Computed values

| Compound | Case | Functional | Remark | Result |
|---|---|---|---|---|
| amorphous SiO2 surface bearing 4.1 OH groups per nm² | reaction [C5H13O2Si]* + Ru(tmm)(CO)3 → [C5H13O2Si]Ru(tmm)(CO)2* + CO (Ru(tmm)(CO)3 = tricarbonyl(trimethylenemethane)ruthenium) at a full inhibitor layer of trimethoxy(propyl)silane (bound by Si(nPr)(OMe)3 + H* → SiC5H13O2* + CH4O; 2.8 per nm²), lateral cell area 1.45 nm², under 10 Pa of gas | transition-state theory on r2SCAN+rVV10 | not checked against measurements; an unconfirmed saddle; one patch of a glass that a learned potential made; the slab has a lower form; with estimated vibrations | Arrhenius activation energy of the reaction from the adsorbed state (250 °C) 1.67 eV; log10 of the prefactor of the reaction from the adsorbed state in s⁻¹ (250 °C) 11.9; log10 of the rate constant of the reaction from the adsorbed state in s⁻¹ (250 °C) -4.2; log10 of the reverse rate constant in s⁻¹ (250 °C) 9.2; log10 of the reaction probability per collision (250 °C) -18.5 |
| a-Si3N4 with 4.3 NH2/nm² and 4.3 NH/nm² | reaction N-H* + Ru(cymene)(chd) → N-Ru(cymene)(chd·H)* (Ru(cymene)(chd) = (1,3-cyclohexadiene)(p-cymene)ruthenium) at a full inhibitor layer of acetic acid (bound by AcOH + NH2* → C2H3O2* + NH3; 4.3 per nm²), lateral cell area 1.16 nm², under 10 Pa of gas | transition-state theory on optB88-vdW//r2SCAN+rVV10 | not checked against measurements; a spectator ligand has slipped on or left its metal; its edge-sharing tetrahedra may be unusually reactive; one patch of a glass that a learned potential made; the slab has a lower form; with estimated vibrations | Arrhenius activation energy of the reaction from the adsorbed state (250 °C) 2.79 eV; log10 of the rate constant of the reaction from the adsorbed state in s⁻¹ (250 °C) -12.6; log10 of the reverse rate constant in s⁻¹ (250 °C) 5.7; log10 of the forward rate per site in s⁻¹, ignoring the reverse reaction (250 °C) -16.7 |
| clean Ru(0001) surface | reaction MoO2Cl2 → MoO2Cl* + Cl* at a full inhibitor layer of butylphosphonic acid (bound by BuPO3H2 → PC4H10O3* + ½ H2; 5.7 per nm²), lateral cell area 1.57 nm², under 10 Pa of gas | transition-state theory on optB88-vdW//r2SCAN+rVV10 | not checked against measurements; an inhibitor lifts off the surface, over an unknown barrier; includes a rearrangement of the surface; the adsorbed precursor is ionized, so this holds only at about one per cell; the inhibitors move aside, over an unknown barrier; the reference layer relaxed to a lower form; the top may be a constrained point on the way into the layer; with estimated vibrations | Arrhenius activation energy of the reaction from the adsorbed state (400 °C) 0.81 eV; log10 of the rate constant of the reaction from the adsorbed state in s⁻¹ (400 °C) 6.2; log10 of the forward rate per site in s⁻¹, ignoring the reverse reaction (400 °C) 0.5 |
| amorphous HfO2 surface bearing 6.7 OH groups per nm² | reaction O-H* + APTES → O-Si(OEt)2(C3H8N)* + EtOH (APTES = (3-aminopropyl)triethoxysilane), lateral cell area 1.19 nm², under 10 Pa of gas | transition-state theory on rev-vdW-DF2//r2SCAN+rVV10 | this method missed its lab check on sticking probabilities; one patch of a glass that a learned potential made; with estimated vibrations | Arrhenius activation energy of the reaction from the adsorbed state (250 °C) 0.90 eV; log10 of the rate constant of the reaction from the adsorbed state in s⁻¹ (250 °C) 3.1; log10 of the reverse rate constant in s⁻¹ (250 °C) 2.1; log10 of the reaction probability per collision (250 °C) -2.2 |
| amorphous Al2O3 surface bearing 7.2 OH groups per nm² | reaction [C6H5N]H* + Hf(NMe2)4 → [C6H5N]Hf(NMe2)3* + HNMe2 (Hf(NMe2)4 = tetrakis(dimethylamido)hafnium) at a full inhibitor layer of aniline (bound by aniline + OH* → C6H6N* + H2O; 4.5 per nm²), lateral cell area 1.11 nm², under 10 Pa of gas | transition-state theory on HSE06-D3(BJ)//r2SCAN+rVV10 | not checked against measurements; from a constrained structure, not a true saddle; one patch of a glass that a learned potential made; the slab has a lower form; with estimated vibrations | Arrhenius activation energy of the reaction from the adsorbed state (250 °C) 5.29 eV; log10 of the rate constant of the reaction from the adsorbed state in s⁻¹ (250 °C) -41.1; log10 of the reaction probability per collision (250 °C) -54.0 |